| Crystal | Space group | Case | Theory | Remark | Result |
|---|---|---|---|---|---|
| Na<sub>2</sub>PbHgCl<sub>6</sub> | R3 | under uniaxial strain of -1.5% in the [1-100] direction | DFT-r2SCAN | - | unit-cell edge length c 19.03 angstrom; density 4.120 g/cm^3; mean NN distance 2.708 angstrom; smallest first-neighbour distance of lead 2.820 angstrom; longest Pb–neighbour distance in the first coordination sphere 2.973 angstrom; strain averaged over the two transverse directions 0.583 % |
| CdZnSn<sub>2</sub>As<sub>4</sub> | I-4 | at 6 GPa | DFT-r2SCAN | - | computed smallest direct gap 0.492 eV |
| SrMgPdGe<sub>2</sub> | I-4m2 | - | DFT-r2SCAN | - | formation energy per atom -0.65 eV atom⁻¹ |
| Ca<sub>2</sub>HgF<sub>6</sub> | Immm | (001) plane strained biaxially by +2.4% | DFT-PBEsol | - | static dielectric constant 10.2 |
| Mg3Ga | Pm-3m | - | DFT (LDA) | without LO-TO splitting | highest-frequency Γ mode without LO–TO splitting 282 cm⁻¹ |
| WMoTaC<sub>3</sub> | P-6 | - | DFT-r2SCAN | - | density 12.81 g/cm^3; mean NN distance 2.209 angstrom; lattice parameter a 5.115 angstrom; unit-cell edge length c 2.841 angstrom; ⟨d<sub>NN</sub>⟩ (Ta site, 6-fold coordination) 2.245 angstrom |
| HfRhSi<sub>2</sub> | Pmn2<sub>1</sub> | same cell size and shape as HfNiSi<sub>2</sub> | DFT-r2SCAN | - | λ<sub>ep</sub> 0.621; mean free path of electrons at 300 K 3.721 nm |
| Rh7Ga | Fm-3m | +0.8% uniaxial strain along [001] | DFT-HSE06 | - | computed energy gap 0.00 eV |
| Lu<sub>3</sub>Pd<sub>6</sub>Ag<sub>2</sub>Au | C2/m | - | PET-OMat-S (machine-learned potential) | - | cell volume per atom 17.5 Å³ per atom |
| NbPdS<sub>2</sub> | R-3m | - | SOGGA | - | formation energy per atom -0.81 eV atom⁻¹ |
| HfZr<sub>3</sub>N | Pm-3m | - | HISS | - | mean density of states in a window of roughly ±0.2 eV centred on E<sub>F</sub> 0.780 states/eV per atom |
| GaBP<sub>2</sub> | P-4m2 | - | DFT-r2SCAN | - | conduction-band effective mass 0.26 mₑ |
| ZnIn<sub>2</sub>SiO<sub>6</sub> | R-3 | - | DFT-PBEsol | - | cell volume per atom 10.4 Å³ per atom |
| MnP-type PtGe | - | - | DFT-PBEsol | - | frequency of the lowest Γ-point optical mode (negative values denote imaginary frequencies) 48.27 cm⁻¹ |
| Zr<sub>2</sub>AgAs<sub>4</sub> | P-4m2 | - | HSE12s+SOC | - | cell volume per atom 19.8 Å³ per atom |
| Y2AgAuTe | Amm2 | - | DFT-PBEsol | - | cell volume per atom 25.6 Å³ per atom |